Calculated properties

* bare (0001) face of beta-Si3N4, Cl atom (bonded to Si, and to Si of the surface; Cl-Si 2.34 Å, Cl-surface Si 2.24 Å) of intact adsorbed SiHCl3, θ = 0.67 nm⁻²: HSE06 ΔSCF on r²SCAN+rVV10 geometries (remark: not checked against measurements; the surface is metastable, as it has a lower form; at best metastable, as a reacted form is lower) Cl 2p3/2 binding energy minus that of Cl bonded to Si in gaseous SiHCl3 -0.63 eV